Q: What does scalar-relativistic r2SCAN give for a pair of neutral Mg and Rh atoms in vacuum (pair energy minus the sum of the isolated-atom energies, lowest state found) (remark: not checked against measurements)?
A: The interaction energy (1.1 Å apart) is 56.56 eV, the interaction energy (1.2 Å apart) is 35.51 eV, the interaction energy (1.3 Å apart) is 22.28 eV, the interaction energy (1.4 Å apart) is 14.01 eV, the interaction energy (1.5 Å apart) is 8.826 eV and the interaction energy (1.6 Å apart) is 5.208 eV.

Task: estimate the HSE06-D3(BJ)//r2SCAN+rVV10 with a CCSD(T) cluster correction result for the etch step (*Si)SiF3 + HF(g) + NH3(g) → *SiH + NH3(g) + SiF4(g) (HF breaking the last Si-Si back bond, with NH3 as the proton's relay; once the site has reacted with 2 HF) on Si(110), with one H on each top Si atom (1.25 nm² cell) (remark: r2SCAN+rVV10 missed its lab check on barriers).
Answer: activation barrier (from an intermediate) 0.42 eV, transition-state energy (relative to the separated reactants) -0.17 eV and overall barrier (largest rise from any state to a later one, desorption included) 0.61 eV